## TaCoZn (Cmcm)
r²SCAN results
stiffness coefficient c11: 296 GPa
stiffness coefficient c12: 181 GPa
stiffness coefficient c13: 146 GPa
stiffness coefficient c22: 262 GPa
stiffness coefficient c23: 172 GPa
stiffness coefficient c33: 332 GPa

## intermetallic YbGa6 (P4/nbm)
r²SCAN results
mean imaginary dielectric constant ε₂ due to interband transitions at wavelengths of 800 to 2500 nm: 36

## intermetallic Ag4Zn3Al (P4/mmm)
r²SCAN results
imaginary part of the dielectric constant due to interband transitions at 3 eV: 11
imaginary part of the dielectric constant due to interband transitions at 5 eV: 2.7

## intermetallic Sr2ZnIn4Ga3 (P-4m2)
r²SCAN results
unscreened Drude plasma energy: 4.54 eV
minimum Drude plasma frequency over polarization directions: 2.37 eV
lowest-energy plasmon: 11.68 eV
LSPR quality factor −ε′/ε″ (λ = 633 nm): 0.03
solar absorptance α_s (opaque): 38 %
luminous transmittance of a 10 nm thick film: 16 %